Simulation summary

crystal & space group & theory & result \\
\hline
LaCoGeSi & P2$_{1}$/m, No. 11 & r²SCAN & mean Bader basin volume (La) 21.1 Å³; mean Bader basin volume (Co) 14.4 Å³; mean Bader basin volume (Ge) 23.0 Å³; mean Bader basin volume (Si) 15.5 Å³ \\
Li$_{3}$PaSn$_{2}$Te$_{6}$ & C2/m, No. 12 & r2SCAN+rVV10 & mean Bader basin volume (Li) 4.4 Å³; mean Bader basin volume (Pa) 22.3 Å³; mean Bader basin volume (Sn) 24.7 Å³; mean Bader basin volume (Te) 44.0 Å³ \\
C$_{16}$H$_{17}$NO$_{3}$S$_{2}$ & P$\bar{1}$, No. 2 & r2SCAN+rVV10 & mean Bader basin volume (C) 9.0 Å³; mean Bader basin volume (H) 6.3 Å³; mean Bader basin volume (O) 15.6 Å³; mean Bader basin volume (N) 11.2 Å³; mean Bader basin volume (S) 29.2 Å³ \\
Sc$_{2}$PdAgGa$_{4}$ & Amm2, No. 38 & r²SCAN & mean Bader basin volume (Sc) 11.9 Å³; mean Bader basin volume (Pd) 21.4 Å³; mean Bader basin volume (Ag) 20.9 Å³; mean Bader basin volume (Ga) 17.8 Å³ \\